Simulation summary

According to r2SCAN+rVV10, a neutral Ga atom on In's site in clean (001) surface of InAs in the β2(2×4) structure (2.96 nm² cell) has a mean length of the Ga atom's bonds to the host (in the second atomic layer (a fourfold site)) of 2.52 Å, a mean length of the Ga atom's bonds to the host (in the second atomic layer (a threefold site)) of 2.44 Å, an average Ga–host bond length in the fourth layer of 2.47 Å and a mean distance from gallium in the sixth atomic layer to its bonded host neighbours of 2.47 Å.